compound & case & theory & WF displacement along the outward normal at t = 177.03 fs [Å] & WF displacement along the outward normal at t = 239.14 fs [Å] \\
\hline
surface obtained by adding 3.5 F atoms per nm² to bare W(110) & recoil ejection of WF from the surface, outward-normal kick to the whole WF group incl. shared ligands, 10 W-W and 1 F-W bonds to the surface, W 1.57 Å below the highest atom, 0.85 nm² cell, 0 K, single trajectory at 11.69 eV recoil & r2SCAN molecular dynamics & 3.51 & 4.01 \\